- chalcopyrite copper aluminum ditelluride: GGA-PBEsol ΔE_f -0.3 eV per atom
- BeTiB (beryllium titanium boride) (P-6m2): GGA-PBEsol (remark: doubtful: it includes the strain energy of another functional's geometry) ΔE_f -0.6 eV per atom
- CoAgCu intermetallic (P3m1): GGA-PBE (remark: not the ground state; doubtful: it includes the strain energy of another functional's geometry) ΔE_f 0.3 eV per atom
- Mg6SiGe2 (Immm): GGA-PBE (remark: doubtful: it includes the strain energy of another functional's geometry) ΔE_f -0.2 eV per atom
- AlInGa4Se6 (aluminum indium gallium selenide), freestanding sheet: GGA-PBE ΔE_f -0.6 eV per atom
- SnBiSbTe4 (C2/m): MACE-MPA-0 (machine-learned potential) (remark: doubtful: it includes the strain energy of another functional's geometry) ΔE_f -0.2 eV per atom
- LiH4N3C3O4 (P-1): MACE-MPA-0 (machine-learned potential) (remark: doubtful: it includes the strain energy of another functional's geometry) ΔE_f -1.0 eV per atom
- niobium monoxide (Pm-3m): GGA-PBEsol ΔE_f -2.1 eV per atom; vs experiment: formation enthalpy = -405.8 kJ/mol (298 K)
- ScGe2InTe5 (P3m1): DFT-LDA ΔE_f -0.4 eV per atom
- TaNbN (tantalum niobium nitride) (P3m1): GGA-PBEsol ΔE_f -1.0 eV per atom
- Bi3SbSe2Te4 (Cm): GGA-PBEsol ΔE_f -0.2 eV per atom
- LiBaB3S6 (Cc): r2SCAN meta-GGA (remark: doubtful: it includes the strain energy of another functional's geometry) ΔE_f -1.1 eV per atom
- Ba2GeSe2S2 (P21/m): MACE-MPA-0 (machine-learned potential) ΔE_f -1.4 eV per atom
- Y2ZnCu intermetallic (Fm-3m): GGA-PBEsol ΔE_f -0.2 eV per atom
- Mo4O2Se3Te3 (Pm): GGA-PBE (remark: doubtful: it includes the strain energy of another functional's geometry) ΔE_f -0.6 eV per atom
- NiAuSn2 intermetallic (P-3m1): rSCAN (remark: doubtful: it includes the strain energy of another functional's geometry) ΔE_f -0.2 eV per atom
- CsRbCd2Br6 (Fm-3m): MACE-MPA-0 (machine-learned potential) ΔE_f -1.4 eV per atom
- ZnHgSeTe (R3m): r2SCAN meta-GGA ΔE_f -0.4 eV per atom
- CoNi2Si6 (P-3m1): GGA-PBEsol ΔE_f -0.5 eV per atom
- Fe5Co2Ni3 intermetallic (P4/mmm): r2SCAN meta-GGA (remark: doubtful: it includes the strain energy of another functional's geometry) ΔE_f 0.0 eV per atom
- LaY2Al3O9 (P-3m1): WC (remark: doubtful: it includes the strain energy of another functional's geometry) ΔE_f -3.4 eV per atom
- CdZn4SSe4 (Imm2): PET-MAD-S 1.6+D3(BJ) (machine-learned potential) ΔE_f -0.9 eV per atom
- Li3Ga2 intermetallic (R-3m): r²SCAN+D3(BJ) (remark: doubtful: it includes the strain energy of another functional's geometry) ΔE_f -0.4 eV per atom
- GST124 (R3m), freestanding sheet, 1 layer: DFT-LDA ΔE_f -0.1 eV per atom